crystal & space group & theory & result \\
\hline
Ti4C2P & Cmcm & r2SCAN & mean interband ε2 from 800 to 2500 nm 36 \\
BaPtAuBiSb & P21/m & r2SCAN+rVV10 & plasma frequency 3.97 eV; rms Fermi velocity 6.91 ×10⁵ m/s; resistivity times mean free path 22.8 ×10⁻¹⁶ Ω m²; lowest plasma frequency 3.05 eV; highest plasma frequency 4.37 eV; resistivity times mean free path along best axis 19.1 ×10⁻¹⁶ Ω m² \\
Sc3PdPt2Ga3 & P-62m & r2SCAN & mean Bader charge (Sc) 1.64 e; mean Bader charge (Pd) -1.14 e; mean Bader charge (Pt) -1.84 e; mean Bader charge (Ga) -0.04 e \\
Ba2(BO3)Br & P-3m1 & r2SCAN & hole mass (in the ab plane) 1.3 m_e \\
CuHTe & P-1 & r2SCAN+rVV10 & reflectance (450 nm) 17 %; reflectance (550 nm) 36 %; reflectance (633 nm) 40 %; reflectance (650 nm) 42 % \\
NiZn & C2/m & r2SCAN & electrons per atom (filled shells, Ni 3d) 9.0; band centre from the Fermi level (filled shells, Ni 3d) -1.68 eV; electrons per atom (filled shells, Zn 3d) 10; band centre from the Fermi level (filled shells, Zn 3d) -7.48 eV \\
RbBe2B2O4(BO3) & Pmn21 & r2SCAN shifted to the HSE06 gap & refractive index at long wavelengths 1.55; electronic permittivity 2.39; refractive index at 589 nm 1.56; birefringence at long wavelengths 0.036; birefringence at 589 nm 0.037; Abbe number 82 \\
Ni5SnSb & P4/mmm & r2SCAN & resistivity times mean free path along worst axis 16.1 ×10⁻¹⁶ Ω m² \\
ScIr2O6 & P-31m & HSE06 & computed band gap 0.00 eV \\
NbON & P21/m & r2SCAN & mean Bader basin volume (Nb) 9.3 Å³; mean Bader basin volume (O) 11.6 Å³; mean Bader basin volume (N) 11.5 Å³ \\
MoO(PO4) & P-1 & r2SCAN+U & electrons per atom (filled shells, Mo 4d) 3.5; band centre from the valence band top (filled shells, Mo 4d) -4.90 eV; electrons per atom (filled shells, P 3p) 1.0; band centre from the valence band top (filled shells, P 3p) -6.35 eV; electrons per atom (filled shells, O 2p) 4.9; band centre from the valence band top (filled shells, O 2p) -4.10 eV \\
C8H8Br2N4O2Re & C2/c & r2SCAN+rVV10 & effective density of valence states at 300 K 1.5e+20 per cm³; distance to the next valence band of its spin 0.11 eV; distance to the valence top of the other spin 0.21 eV \\
La2CuTe4 & P21/m & r2SCAN+rVV10 & electrons per atom (filled shells, La 5d) 1.9; electrons per atom (filled shells, La 4f) 0.2; band centre from the Fermi level (filled shells, La 4f) -2.10 eV; electrons per atom (filled shells, Cu 3d) 9.8; band centre from the Fermi level (filled shells, Cu 3d) -3.11 eV; electrons per atom (filled shells, Te 5s) 1.7 \\
BaCo2GeP & I4mm & r2SCAN & nearest neighbours (Co–P) 2.17 Å; nearest neighbours (Co–Ge) 2.32 Å; nearest neighbours (Ba–P) 3.33 Å \\
NaCa2Al2(PO4)2(OH)F4·2H2O & P21/m & r2SCAN & hole mass (along a) 2.2 m_e \\
CrIr2Al8 & Immm & r2SCAN & nearest neighbours (Cr–Al) 2.55 Å; nearest neighbours (Ir–Al) 2.56 Å \\